Task: estimate the transition-state theory on rev-vdW-DF2//r2SCAN+rVV10 result for CF3C2H4SH adsorbed on Cu (111), bare (cell footprint 0.88 nm²) (remark: this method missed its lab check on desorption).
Answer: Arrhenius activation energy of molecular desorption (250 °C) 0.65 eV, log10 of the rate constant of molecular desorption in s⁻¹ (150 °C) 9.7, log10 of the rate constant of molecular desorption in s⁻¹ (250 °C) 11.2, log10 of the rate constant of molecular desorption in s⁻¹ (350 °C) 12.2 and log10 of the rate constant of molecular desorption in s⁻¹ (450 °C) 12.9

Task: estimate the RPBE//r2SCAN+rVV10 result for the reaction PhNMe2 → C8H10N* + H* (by C-H scission, with the H going to the surface's N; PhNMe2 = N,N-dimethylaniline) on clean TiN(100) (cell footprint 1.16 nm²) (remark: not checked against measurements).
Answer: reaction energy (from the separated reactants to the adsorbed products) 1.93 eV

Task: estimate the rev-vdW-DF2 result for F_Si in δ-Ni2Si(100) (Ni termination, depth 3.5 Å) (unit cell with b < a < c) (remark: this method missed its lab check on pure metals; the clean slab may be magnetic).
Answer: substitution energy (F taken from gaseous HF minus ½ H2, Si returned to solid Si) 3.94 eV

Q: What does HSE06 on r2SCAN geometries give for a Ga atom (bonded to 5 O; 3.72 Å from the defect) at an O vacancy holding two H (charge 0; as two H on metals; the missing O was bonded to 3 Ga; nearest metals Ga at 1.6 Å, Ga at 2.0 Å, Ga at 2.1 Å, Ga at 3.5 Å and Ga at 3.5 Å) in amorphous GaZnO_x (Ga/Zn = 5/1) (remark: such values missed their lab check; a learned potential made the glass)?
A: The quadrupole coupling C_Q of ⁷¹Ga is 12.1 MHz.

Task: estimate the r2SCAN+rVV10 result for the tetragonal (P42/nmc) phase of ZrO2 with cation-site Gd on 12.5% of cation sites and anion-site F on 6.25% of anion sites (cell and ions relaxed to zero stress, single Zr28Gd4O60F4 SQS cell) (remark: not checked against measurements).
Answer: mean optical permittivity 4.85

Q: What does HSE06 (partly with r2SCAN force constants) + T-matrix and Boltzmann transport give for Rh_Mg in rock-salt MgO (defect charge +1, concentration 1e20 cm⁻³, carrier-phonon scattering not included) (remark: the same calculation in r2SCAN missed its lab check on dopants that give free carriers)?
A: The lattice thermal conductivity at 300 K (with only the defect's mass change) is 44.9 W/(m K).

Task: estimate the ωB97M-V//ωB97X-D3(BJ) result for gaseous Rh(acac) (name: (acetylacetonato)rhodium) (remark: a ground state's spin is unsure; spin-contaminated).
Answer: electronic energy of the triplet relative to the singlet 0.06 eV

Task: estimate the ωB97M-V//PBE0-D3(BJ) result for the gas-phase reaction Rh(thd)(C2H4)2 → Rh(C2H4)2 + thd (thd: 2,2,6,6-tetramethyl-3,5-heptanedionato) (remark: not checked against measurements).
Answer: bond dissociation enthalpy at 298 K 362.9 kJ/mol, Gibbs energy of reaction at 298 K and 1 bar 291 kJ/mol, Gibbs energy of reaction at 500 K and 1 bar 242 kJ/mol and Gibbs energy of reaction at 700 K and 1 bar 192 kJ/mol

Task: estimate the r2SCAN+rVV10 result for gold cluster (n = 5) on a bare monoclinic-phase HfO2(-111) substrate (lowest-energy 3D or upright configuration).
Answer: shortest Au-Au distance within the cluster 2.52 Å, shortest distance to a surface O atom 2.12 Å, net Bader charge on the cluster -0.21 e, net Hirshfeld spin moment on the cluster 0.9 μB and adhesion energy against the free cluster frozen in this shape (positive if bound) 4.61 eV

Q: What does r2SCAN+rVV10 give for polar orthorhombic (Pca21) Hf0.25Zr0.75O2 with Ce on 6.25% of the cation sites (stress-free, one quasi-random Zr23Hf7Ce2O64 cell, uniform polarization reversal with oxygen crossing the cation planes, through Pbcm)?
A: The volume per cation site (at the transition state) is 33.35 Å³ and the calculated band gap (at the transition state) is 2.4 eV.

Q: What does r²SCAN give for a Zn atom (with a share of the trapped electrons; neighbours O at 1.87, 2.00 and 2.49 Å; nearest metal Zn at 2.48 Å; 1.58 Å from the defect) at an O vacancy holding one H (charge -1; as H on metal; the missing O was bonded to 1 In, 1 Ga and 2 Zn; nearest metals Zn at 1.6 Å, In at 1.6 Å, Zn at 2.1 Å, Zn at 2.4 Å and Ga at 2.9 Å) in amorphous In-Ga-Zn oxide (In:Ga:Zn = 1:1:4) (remark: such values missed their lab check; a learned potential made the glass; it may ionize in a larger cell; metals trap two of the electrons, and in HSE06 such forms are almost never as stable as charge +1)?
A: The quadrupole coupling C_Q of ⁶⁷Zn is 39.1 MHz and the field-gradient asymmetry η is 0.54.

Q: What does r²SCAN give for an extra sodium atom in porous organosilicate glass (SiCOH) with a 2:3 methyl-to-Si ratio (defect charge +1, energetically preferred site of each cell, arithmetic mean over cells) (remark: this method missed its lab check; the glass is a bond-switching model)?
A: The distance from Na to its nearest atom is 2.34 Å.

Q: What does rev-vdW-DF2 give for the MoSi2(10-11) surface reaction SiCl3* → SiCl2* + Cl* (hexagonal crystal structure, Si-terminated slab) (remark: this method missed its lab check; the saddle is mainly another motion than the bond's breaking)?
A: The activation barrier from the adsorbed reactant is 0.33 eV.

Task: estimate the PBEsol ΔSCF on r2SCAN+rVV10 geometries result for a B atom (in B2H6; bonded to 4 H, and to Zr of the surface) of reacted B2H6 (rearranged) on hydroxylated monoclinic ZrO2(-111), with 4.5 bridging OH per nm² (coverage 0.75 per nm²) (remark: not checked against measurements; other products may be lower).
Answer: core-level B 1s binding-energy shift (relative to B bonded to 4 H and B in gaseous B2H6) -3.43 eV

Task: estimate the HSE06 on r2SCAN geometries result for an O atom (bonded to 1 In and 3 Zn; 3.07 Å from the defect) at an O vacancy holding one H (charge -1; as H on metal; the missing O was bonded to 3 In and 1 Zn; nearest metals In at 2.2 Å, In at 2.2 Å, Zn at 2.3 Å, In at 2.3 Å and Ga at 3.2 Å) in amorphous In-Ga-Zn oxide (In:Ga:Zn = 4:2:3) (remark: such values missed their lab check; a learned potential made the glass; it may ionize in a larger cell; metals trap two of the electrons, and in HSE06 such forms are almost never as stable as charge +1; the sign means little, as η is near 1).
Answer: quadrupole coupling C_Q of ¹⁷O 3.25 MHz

Task: estimate the r2SCAN+rVV10 result for a surface O atom (bonded to H and Si, and to Zr of the adsorbate; level with the adsorbate-free surface's top heavy atom; one of 2 alike) beside intact adsorbed ZrCl4 on silicon (100) surface (2×1) whose dimers each carry one hydrogen atom and one OH group, with all the groups on the same side of the row (0.85 nm⁻² coverage).
Answer: bond length O-H 0.97 Å, bond length O-Si 1.70 Å and bond length O-Zr (to the adsorbate) 2.39 Å